First-principles data

Formula; Symmetry; System; Method; Remark; Result
Zn4Zr5Mg; P4/mmm; (101) surface, 13.0 Å thick film; r2SCAN+SOC; -; work function φ 3.9 eV
Sr2MgAu3Al4; P-4m2; neutral Au-on-Al antisite (site 2 of 3), 30-atom cell, from the pure elements; r2SCAN+SOC; doubtful: it includes the strain energy of another functional's geometry; E_form 0.6 eV
Pb3ZnSTe3; Amm2; -; DFT (r2SCAN); doubtful; hole effective mass (harmonic mean over directions) 0.534 m0
sinoite (Si2N2O); -; Na(Si), 1/12 substitution; DFT (r2SCAN); -; M_tot per cell 3 μB
RhSrF6; R-3m; (11-20) surface, 3.6 Å thick film; hybrid DFT (HSE06); -; E_vac − E_CBM 6.4 eV
Al4Ga4N7P; Pm; Ge(Al) (site 1 of 4), 1/8 substitution; MACE-MPA-0 (machine-learned potential); -; substitution energy E_sub 2.6 eV
AgCoZr4; P4/mmm; (110) surface, 4.5 Å thick film; DFT-PBEsol; -; work function φ 3.7 eV
Zr4CO; Pnc2; neutral v(O), 24 atoms per supercell; hybrid DFT (HSE06); -; D(E) averaged from about 0.4 eV below to about 0.4 eV above EF 0.531 states/eV per atom
La5Rh2Ge; Fmmm; -; r2SCAN+SOC; -; D(E) averaged from about 0.4 eV below to about 0.4 eV above EF 0.848 states/eV per atom
Ga2TeS; Cm; neutral v(Ga) (site 1 of 6), 36 atoms per supercell; r2SCAN+D3(BJ); -; "average outward displacement of the defect's nearest neighbors 0.123 Å; largest displacement magnitude among host-lattice atoms 0.513 Å"
laitakarite (Bi4Se3); -; W(Bi) (3-fold site), 1/16 substitution; SevenNet-0 (machine-learned potential); doubtful: it includes the strain energy of another functional's geometry; substitution energy E_sub 3.1 eV
GaZnTi; -; (11-20)-oriented film, about 8 Å thick, with aluminum in place of the outermost gallium; hybrid DFT (HSE06); -; work function φ 4.6 eV
Zn2HgS3; -; (11-20)-oriented film, roughly 8 angstroms thick, using the ordered phase's crystallographic axes, outermost sulfur atoms replaced by tellurium; TASK; -; ionization potential (IP) 5.8 eV
AgLa2Sr; P4mm; (110) surface, 10.6 Å thick film; DFT (r2SCAN); -; E_surf 0.6 J m-2
AlIn3N3P; P3m1; O(N) (next to 1 Al), 1/12 substitution; r2SCAN+D4; -; substitution energy E_sub -1.9 eV
W4S4TeSe3; Cm; -; PET-MAD-S 1.6+D3(BJ) (machine-learned potential); -; V/N 20 Å^3/atom